With HSE06 hybrid DFT, we obtain for the (10-10) face of KCrS2 in P-3m1 (film thickness 9.3 Å) an E_surf of 0.47 J/m2. Calculations on a neutral missing Sr atom (v_Sr) in Ba5Sr4 in I4/mmm (27 atoms per supercell) with r²SCAN+SOC yield an electronic DOS in a window of about ±0.4 eV centered on the Fermi energy of 1.460 states/eV per atom. Calculations on substitutional Fe on the Sn site (Fe_Sn) in SnS2 in Fd-3m (x_Fe = 25%) with r2SCAN meta-GGA yield a lattice parameter a of 10.25 Å, a ⟨d⟩ from the doped site to its 6 NNs of 2.339 Å and a volumetric strain based on volume per atom of -5.446 %. With GGA-PBEsol, we obtain for Cr substituting for Al in Pt3Al in Pm-3m (1 in 8) an electronic DOS in a window of about ±0.4 eV centered on the Fermi energy of 0.670 states/eV per atom, a DOS spin polarization near E_F of 18.48 %, a total spin magnetic moment of the cell of 2.34 μB and a highest spin magnetic moment among all atomic sites of 2.392 μB. Calculations on a (100) film of Na2Tl3Br5 (ca. 13 Å thick, in the ordered crystal's own setting, outermost Tl sites occupied by In) with r2SCAN meta-GGA yield an E_vac − E_VBM of 6.22 eV. With GGA-PBEsol, we obtain for a (100) film of YRu2GeSi (thickness ≈ 8 Å, Co substituted for the outermost Ru) a net magnetic moment μ of 0.07 Bohr magnetons per atom. Calculations on substitutional Cl on the Te site (Cl_Te) (site 1 of 7) in TiMo3STe7 in Pm (1-in-14 replacement) with HISS yield an electronic DOS in a window of about ±0.4 eV centered on the Fermi energy of 0.349 states/eV per atom. With r2SCAN meta-GGA, we obtain for a neutral missing Rb atom (v_Rb) in RbBrCl2 in P6_3/mmc (relative to the pure elements, supercell of 32 atoms) a formation energy of 5.33 eV. Calculations on the (10-10) face of YPt2Ga in P6_3/mmc (film thickness 11.3 Å) with HSE06 hybrid DFT yield a calculated band gap of 0.00 eV. Calculations on IrRuRh3Pt2 in Cm with PET-OMAD-S (machine-learned potential) yield a S-wave velocity of the polycrystalline material of 3.206 km s⁻¹ and a Debye temperature from elastic wave velocities of 441.0 K. With DFT-LDA, we obtain for Mg9In4 in I4/m an electronic DOS in a window of about ±0.4 eV centered on the Fermi energy of 0.382 states/eV per atom. With r2SCAN meta-GGA, we obtain for the (10-11) surface of Ti3Nb2Al2 in R-3m (7.6 Å film) an electronic DOS in a window of about ±0.2 eV centered on the Fermi energy of 1.248 states/eV per atom. With r²SCAN+SOC, we obtain for the (100) surface of CaZnGa3 in I4mm (4.1 Å film) an electronic DOS in a window of about ±0.2 eV centered on the Fermi energy of 0.448 states/eV per atom. With SevenNet-0 (machine-learned potential), we obtain for Ti2VGe2 in P4/mbm a C44 of 49.18 GPa, a Voigt-Reuss-Hill Poisson ratio ν_VRH of 0.371, an aggregate compressional wave velocity V_P of 5.310 km s⁻¹, a S-wave velocity of the polycrystalline material of 2.403 km s⁻¹ and a Debye temperature from elastic wave velocities of 322.5 K. With PBEsol+U, we obtain for Sr2GdNbO6 in P21/c a calculated widest DOS gap near the Fermi level E_F of 3.249 eV and a calculated HOMO-LUMO gap of 3.249 eV. With r2SCAN meta-GGA, we obtain for the (100) face of Sr2Zr2Sb2OF2 in I4/mmm (film thickness 4.3 Å) an E_surf of 0.93 J/m2.